Task: estimate the PBE0-D3(BJ) result for gaseous CuCp(NH3).
Answer: dipole moment 6.33 D, HOMO level -5.00 eV, calculated E<sub>LUMO</sub> − E<sub>HOMO</sub> 4.02 eV, zero-point vibrational energy (ZPVE) 317.7 kJ mol⁻¹, standard molar entropy at 298 K 395 J/(mol K) and wavenumber of the strongest IR-active mode in the harmonic approximation 775 1/cm

Q: What does transition-state theory on optB88-vdW//r2SCAN+rVV10 give for the reaction Ru(tmm)(CO)3 → Ru(tmm)(CO)2* + CO (Ru(tmm)(CO)3 = tricarbonyl(trimethylenemethane)ruthenium) at a full inhibitor layer of 3-hexyne (bound by hexyne + H* → C6H11*; 2.8 per nm²), less one molecule per cell, on native copper oxide modeled as Cu<sub>2</sub>O(100) with 5.6 bridging OH nm⁻² (10 Pa gas pressure, 1.43 nm² cell) (remark: not checked against measurements; with estimated vibrations)?
A: The log₁₀ of the net reaction rate per surface site (s⁻¹) at 150 °C, side reactions ignored is -14.2, the log₁₀ of the net reaction rate per surface site (s⁻¹) at 250 °C, side reactions ignored is -11.9 and the log₁₀ of the net reaction rate per surface site (s⁻¹) at 350 °C, side reactions ignored is -10.2.

Task: estimate the optB88-vdW//rev-vdW-DF2 result for AlCl₃ adsorbate on Al₃Ta(110), Al-terminated (remark: the same calculation in rev-vdW-DF2 missed its lab check).
Answer: energy of adsorption (negative = exothermic) -2.30 eV and formation energy (reference species: Al(s), HCl(g), H<sub>2</sub>(g)) -5.59 eV

Task: estimate the LAK + Boltzmann transport result for fcc Al(111) substrate with a thin melt-and-quench Al<sub>2</sub>O<sub>3</sub> coating (areal atomic density of layer 50 nm⁻², 2 samples averaged, 111 Å² periodic surface cell) (remark: the same calculation in r2SCAN missed its lab check; a learned potential made the layer).
Answer: fraction of drift momentum lost in surface scattering, 1 - p (0 if specular) 0.831 and (ρ<sub>film</sub> − ρ<sub>0</sub>)·t/2 for a thick film with two identical surfaces 8.03 μΩ cm nm

Task: estimate the r2SCAN-D4/SMD//B3LYP-D4 with no outer waters result for the stepwise complex formation reaction [AuBr(H<sub>2</sub>O)<sub>3</sub>]²⁺ + Br⁻ ⇌ [AuBr<sub>2</sub>(H<sub>2</sub>O)<sub>2</sub>]⁺ + H<sub>2</sub>O in aqueous medium (remark: the same calculation in ωB97M-V/SMD missed its lab check; the method's mean absolute error on like measurements is 8.8 log units).
Answer: log10 of the complex formation constant at 25 °C 26.6

Q: What does HSE06 on r2SCAN+rVV10 geometries give for calcium and germanium co-doped zinc blende GaN, 16.7 at.% Ca and 16.7 at.% Ge on the cation sublattice (no applied stress, one SQS realization with cell contents Ga<sub>32</sub>Ca<sub>8</sub>Ge<sub>8</sub>N<sub>48</sub>) (remark: this method missed its lab check)?
A: The calculated band gap (counting any defect levels) is 2.25 eV.

Q: What does rev-vdW-DF2 give for the reaction CH3CH* → CH2CH* + H* on Si-terminated Mo5Si3(110) (remark: not checked against measurements)?
A: The ΔE<sub>rxn</sub> (species adsorbed separately) is -0.09 eV.

Task: estimate the r2SCAN-D4//ωB97X-D3(BJ) result for the gas-phase dissociative electron attachment e⁻ + AlH(CF3) → Al(CF3)⁻ + H (remark: not checked against measurements).
Answer: minimum energy thermochemically required for the reaction at 0 K 1.25 eV

Task: estimate the r2SCAN+rVV10 result for a shorted capacitor of tetragonal (P4mm) KNbO3 (001) between Al(001) electrodes (16 cation planes thick, ending in NbO2 below and KO above, fcc Al strained to fit the film, abrupt single-domain model, polarized away from the top interface, planes counted from the interface that the polarization points away from) (remark: not checked against measurements; an electrode reconstructed).
Answer: PDOS of cation plane 7 at the Fermi level 0.00063 per eV per cation, PDOS of cation plane 8 at the Fermi level 0.061 per eV per cation, PDOS of cation plane 9 at the Fermi level 0.0015 per eV per cation, PDOS of cation plane 10 at the Fermi level 0.14 per eV per cation, PDOS of cation plane 11 at the Fermi level 0.0030 per eV per cation and PDOS of cation plane 12 at the Fermi level 0.28 per eV per cation

Q: What does PBE0-D3(BJ)//ωB97X-D3(BJ) give for the Cl⁻ + BCl<sub>2</sub>(NH<sub>3</sub>)⁺ ion-pair channel of gas-phase BCl<sub>3</sub>(NH<sub>3</sub>) under electron impact (remark: not checked against measurements)?
A: The minimum energy thermochemically required for the reaction at 0 K is 7.01 eV.

Task: estimate the ωB97M-V//ωB97X-D3(BJ) result for the electron-attachment-induced cleavage of vapor-phase MoF<sub>4</sub> into neutral MoF<sub>3</sub> and the atomic fluorine anion (remark: not checked against measurements).
Answer: minimum energy thermochemically required for the reaction at 0 K 1.15 eV

Q: What does CCSD(T)//PBE0-D3(BJ) give for the gas-phase reaction InH2Ph → InH2 + Ph (remark: not checked against measurements)?
A: The bond dissociation enthalpy at 298 K is 316.2 kJ mol⁻¹.

Q: What does scalar-relativistic r2SCAN give for an isolated pair of neutral Al and Si atoms (lowest electronic state found)?
A: The ε<sub>HOMO</sub>(R = 1.5 Å) is -5.55 eV, the ε<sub>HOMO</sub>(R = 1.6 Å) is -5.29 eV, the ε<sub>HOMO</sub>(R = 1.8 Å) is -4.88 eV, the ε<sub>HOMO</sub>(R = 2 Å) is -4.83 eV and the ε<sub>HOMO</sub>(R = 2.2 Å) is -4.98 eV.

Q: What does optB88-vdW//rev-vdW-DF2 give for the reaction HCl* → Cl* + H* on Si-terminated C54-TiSi2(111) precovered with 8.8 Si per nm² (surface cell area 1.36 nm²) (remark: not checked against measurements)?
A: The ΔE<sub>rxn</sub> (species adsorbed separately) is -0.94 eV.

Task: estimate the transition-state theory on r2SCAN+rVV10 result for MoCl5 adsorbed on a full inhibitor layer of (dimethylamino)dimethyl(octyl)silane (bound by SiMe2(nOct)(NMe2) → SiC11H26N* + CH3*; 1.3 per nm²), less one molecule per cell, on clean W(110) (1.48 nm² supercell) (remark: not checked against measurements; the inhibitors move aside, over an unknown barrier; with estimated vibrations).
Answer: Arrhenius activation energy E<sub>a</sub>,des for desorption of the intact molecule, T = 400 °C 6.77 eV, log10 of the frequency factor for molecular desorption in s⁻¹ at 400 °C 18.7, 250 °C rate constant for desorption as the intact molecule, as log10(k/s⁻¹) -46.5, 400 °C rate constant for desorption as the intact molecule, as log10(k/s⁻¹) -32.0 and 550 °C rate constant for desorption as the intact molecule, as log10(k/s⁻¹) -22.8

Task: estimate the r2SCAN+rVV10 on rescaled r2SCAN geometries result for an interstitial H atom (H<sub>i</sub>) in rhodium silicide (RhSi) in #62 (energetically most favorable site, gaseous H<sub>2</sub> as the H reservoir) (remark: not checked against measurements).
Answer: E<sub>sol</sub> (no ZPE) 0.65 eV and solution energy E<sub>sol</sub> with r²SCAN ZPE 0.68 eV

Task: estimate the r2SCAN+rVV10 result for a Cl atom (bonded to C of the surface; accepting an H bond from O) of reacted Cl2 (split into CH3Cl (with CH3 from the slab, with no bond to the surface) and Cl (on Si)) on α-cristobalite SiO2(101) with 2.4 OSiMe3 and 2.4 OH per nm² (coverage 0.61 per nm²) (remark: one of several forms of this termination; other products may be lower).
Answer: adsorbate–surface Cl–C bond length 1.79 angstrom, H···A contact length of the accepted hydrogen bond (D = O) 2.27 angstrom and z − z(top heavy atom of the adsorbate-free surface) -1.0 angstrom

Q: What does RPBE//r2SCAN+rVV10 give for the reaction Cl(g) → Cl(surface) on Cl-covered Mo(100) at a coverage of 20.2 Cl atoms/nm², starting from the clean surface (0.79 nm² surface cell) (remark: r2SCAN+rVV10 missed its lab check; a rebuilt layer, which a real surface needn't reach; its electronic state is in doubt; r2SCAN+rVV10's magnetism here may be an artefact)?
A: The integral reaction energy at this coverage, averaged from zero coverage is -2.71 eV.

Task: estimate the B2GP-PLYP-D3(BJ)//ωB97X-D3(BJ) result for the gas-phase dissociative ionization e⁻ + Mo(CO)2(CNMe) → Mo(CO)2 + CNMe⁺ + 2 e⁻ (CNMe: methyl isocyanide) (remark: not checked against measurements; a ground state's spin is unsure).
Answer: minimum energy thermochemically required for the reaction at 0 K 14.02 eV

Q: What does harmonic transition-state theory on optB88-vdW//rev-vdW-DF2 give for the reaction MoHCp2* → MoCp2* + H* on Si-terminated Mo3Si(110) (remark: the same calculation in rev-vdW-DF2 missed its lab check on barriers)?
A: The log₁₀ of the forward rate constant k<sub>f</sub> (s⁻¹) at 200 °C is 9.8, the log₁₀ of the forward rate constant k<sub>f</sub> (s⁻¹) at 300 °C is 10.6, the log₁₀ of the forward rate constant k<sub>f</sub> (s⁻¹) at 400 °C is 11.2 and the log10 k<sub>b</sub> (s⁻¹ per site, unit coverages) at 300 °C is 11.5.

Q: What does RPBE + transition-state theory with r2SCAN vibrations give for the surface vacancy on fcc Cu(100) (unreconstructed surface) (remark: the same calculation in r2SCAN missed its lab check on pure metals' adatoms)?
A: The lg D<sub>defect</sub> (D in cm²/s, 300 °C) is -5.4, the log10[δ<sub>s</sub> D<sub>s</sub> (cm³/s)] at T = 100 °C is -21.4, the log10[δ<sub>s</sub> D<sub>s</sub> (cm³/s)] at T = 300 °C is -17.3 and the log10[δ<sub>s</sub> D<sub>s</sub> (cm³/s)] at T = 400 °C is -16.1.

Q: What does RPBE//r2SCAN+rVV10 give for the reaction BH3(g) → BH2* + H* (dissociative adsorption) at neighbouring atoms of two dimers in one row (bare Si and bare Si) on clean Si(001)-(2×1) (2.36 nm² surface cell) (remark: not checked against measurements)?
A: The ΔE<sub>ads</sub> before reaction (negative if bound) is -1.64 eV and the energy of the product at the best site found, relative to the separated reactants is -1.91 eV.

Task: estimate the hybrid DFT (HSE06) result for P on the O site (P<sub>O</sub>) in cubic yttrium oxide (remark: a further charge may be stable; not checked against measurements).
Answer: highest stable defect charge state 5 e and lowest stable charge state -1 e

Q: What does LC-ωPBE-D3(BJ)/SMD//B3LYP-D4 give for the aqueous cleavage of the Ge-Ge bond of Ge(GeH3)(OH)2-GeH3 (a cluster model of germanium) by F⁻ with NH4⁺ (3 further explicit waters, etchant at 1 mol/L, its parts already together, associative path) (remark: this method missed its lab check)?
A: The free energy of the pre-reaction complex with respect to the isolated reactants at 25 °C is 20.8 kJ mol⁻¹, the Gibbs free energy of the first transition state (Ge-F bond formation) relative to the separated reactants at 25 °C is 47.5 kJ mol⁻¹, the ΔG(INT1, adduct) at 25 °C relative to separated reactants is 43.1 kJ mol⁻¹, the ΔG(TS2, Ge–Ge cleavage) vs. separated reactants at 25 °C is 126.8 kJ mol⁻¹, the relative free energy of the bond-cleaved second intermediate bearing a new group on its center (25 °C, sum of isolated reactants set to zero) is 116.6 kJ mol⁻¹ and the relative Gibbs energy of the third transition state (hydrogen transfer, 25 °C, separated reactants = 0) is 125.4 kJ mol⁻¹.